First-principles data

formula	system	functional	remark	result
*NH3 → *NH2 + *H on t-MoSi2(112) (tetragonal phase, Si-terminated)	-	harmonic transition-state theory on r2SCAN+rVV10//rev-vdW-DF2	the same calculation in rev-vdW-DF2 missed its lab check on barriers	log10 of the forward rate constant in s⁻¹ (200 °C) 4.4; log10 of the forward rate constant in s⁻¹ (300 °C) 5.7; log10 of the forward rate constant in s⁻¹ (400 °C) 6.7; log10 of the backward rate constant in s⁻¹ (300 °C, per site at unit coverages) -1.2; log10 of the reaction probability per collision from the gas (300 °C) -1.0
reaction Ru(C2H5)Cp(CO)2* + O* → Ru(C2H4)Cp(CO)2* + OH* on Ru(10-15) precovered with 5.9 O per nm²	1.69 nm² cell	r2SCAN+rVV10//rev-vdW-DF2	the same calculation in rev-vdW-DF2 missed its lab check on clean surfaces' barriers; the layer rearranges into a higher form than its reference, and a lower one may exist; the search may have missed a lower arrangement of the layer; the clean surface was searched harder than the layer; the clean surface's cell may differ in width; it binds differently on the clean surface	energy of the transition state less that on the clean surface, both relative to the gas 1.84 eV